Simulation summary

Compound; System; Functional; Remark; Initial-state Zn 1s binding-energy shift (relative to its element's mean in the defect-free film) [eV]; Initial-state Zn 1s binding-energy shift (relative to the same atom without the defect) [eV]
non-crystalline In-Zn oxide of metal composition In:Zn = 1:2; "Zn atom (bonded to 4 O; 3.99 Å from the defect) at an O vacancy holding two H (charge +2; as one H on metal and a hydroxyl; the missing O was bonded to 1 In and 3 Zn; nearest metals Zn at 1.7 Å, In at 1.9 Å, Zn at 2.2 Å, Zn at 2.7 Å and In at 3.3 Å)"; DFT (r2SCAN); "not checked against measurements; a learned potential made the glass; without the cell's charged background, about 0.2 eV higher per unit of positive charge; with the core hole its sign may differ"; 0.23; -0.01
amorphous In-Zn oxide (In:Zn = 1:1); "Zn atom (bonded to 4 O; 3.81 Å from the defect) at an O vacancy holding one H (charge +1; as H on metal; the missing O was bonded to 1 In and 3 Zn; nearest metals In at 1.8 Å, Zn at 2.1 Å, Zn at 2.3 Å, Zn at 3.1 Å and Zn at 3.3 Å)"; DFT (r2SCAN); "not checked against measurements; a learned potential made the glass; includes a lasting rearrangement of the glass; without the cell's charged background, about 0.2 eV higher per unit of positive charge; with the core hole its sign may differ"; -0.45; 0.05